Computed values

Within HSE06-D3(BJ)//r2SCAN+rVV10, tricarbonyl(trimethylenemethane)ruthenium adsorbed on a full inhibitor layer of pinacolborane (bound by HBpin + H* → BC6H12O2* + H2; 1.7 per nm²) on amorphous Si3N4 with 4.3 NH2 and 4.3 NH per nm² (1.16 nm² cell) (remark: not checked against measurements; one patch of a glass that a learned potential made; the slab has a lower form) is found to have a molecular ΔE_ads (negative for binding) of -0.57 eV.